First-principles data

CHCHC adsorbate on a Sc/Si-terminated ScSi(010) slab (bulk axes c < a < b) by rev-vdW-DF2 (remark: this method missed its lab check) → formation energy referenced to gas-phase CH4 and H2 3.44 eV
nitrogen incorporated in place of oxygen in the amorphous InGaZnO4 network, oxygen position formerly bound to zinc (1.96 Å) and indium (2.03, 2.08 Å), electron chemical potential at the CBM, atomic references ½N2 and ½O2 by HISS (remark: a learned potential made the glass; not checked against measurements, and a related check on crystals missed; a single hole may be bound too weakly; one site in one model) → E_f (q = 0) 4.44 eV
an interstitial O2 molecule in amorphous In-Zn oxide (In:Zn = 1:5), at a site beside a void where it rests at charge -1 as a superoxide ion, with O bonded to Zn at 2.11 Å, Zn at 2.12 Å, and O bonded to Zn at 2.22 Å, Fermi level at the conduction band minimum, against O2 gas by HSE06 hybrid DFT (remark: a learned potential made the glass; not checked against measurements, and a related check on crystals missed; without dispersion; one site in one model) → E_f (q = -1) 1.26 eV, E_f (q = -2) 1.06 eV
H_i point defect near the interface of a-Al2O3 on a-InGaZn4O7, 2.1 Å into the amorphous InGaZn4O7 from interface 2, bonded to 1 O at charge +1, bonded to 1 O at charge -1, Fermi level at the VBM of amorphous InGaZn4O7, against H2 molecules by HISS (remark: one site in one model; not checked against measurements) → E_f (q = +1) -3.14 eV
CH2 on Co/Si-terminated CoSi(100) with 15.4 preadsorbed Si atoms per nm², slab area 1.17 × 10⁻¹⁴ cm² per cell by r2SCAN+rVV10//rev-vdW-DF2 (remark: the same calculation in rev-vdW-DF2 missed its lab check on clean surfaces; the slab's lower magnetic state isn't used) → formation energy referenced to gas-phase CH4 and H2 0.06 eV, E_ads − E_ads(clean surface), positive if weaker -0.83 eV
Ti(CH3NCH2)(N(CH3)2)Cl2 fragment on N–Ti-terminated TiN (100) by optB88-vdW//rev-vdW-DF2 (remark: the same calculation in rev-vdW-DF2 missed its lab check) → ΔE_form, energy zero set by solid Ti and CH4, NH3, HCl and H2 gases -3.01 eV
SiHI2 adsorbed on the Si-terminated CoSi2(111) surface by RPBE//rev-vdW-DF2 (remark: the same calculation in rev-vdW-DF2 missed its lab check; some starts fell apart, so it may be short-lived) → formation energy taking HI(g), SiH4(g) and H2(g) as reference states -1.65 eV
interstitial H near the interface of SiO2 on 4H-SiC(1-100), 2.3 Å into the amorphous SiO2 from interface 1, bonded to 1 O at charge +1, bonded to 1 O at charge -1, Fermi level at the VBM of 4H-SiC, against H2 molecules by r2SCAN meta-GGA (remark: one site in one model; its depth differs with its charge; not checked against measurements) → E_f (q = +1) -0.51 eV
cyclo[CCHCHCHCH]* on Si-terminated tetragonal MoSi2(112) by optB88-vdW//rev-vdW-DF2 (remark: the same calculation in rev-vdW-DF2 missed its lab check) → formation energy referenced to gas-phase CH4 and H2 5.40 eV
CHCO_ads on ruthenium (0001) by optB88-vdW//rev-vdW-DF2 (remark: the same calculation in rev-vdW-DF2 missed its lab check) → formation energy taking CH4(g), H2O(g) and H2(g) as reference states 2.13 eV
H_i near the m-HfO2(001)/a-SiO2 interface, 3.4 Å into the amorphous SiO2 from interface 2, bonded to 1 O at charge +1, bonded to 1 Si at charge -1, Fermi level at the VBM of monoclinic HfO2, against H2 molecules by HSE06 hybrid DFT (remark: one site in one model; not checked against measurements) → E_f (q = 0) 2.46 eV, E_f (q = -1) 5.06 eV
MoO(NH2)Cl on Mo/N-terminated β-Mo2N(001) by rev-vdW-DF2 (remark: this method missed its lab check) → ΔE_form, energy zero set by solid Mo and HCl, NH3, H2O and H2 gases -3.59 eV